Computed values

PdPtZn2 (P4/mmm) | r2SCAN (remark: the crystal is unstable) | ΔE for loss of Zn as a solid: 0.97 eV per Zn atom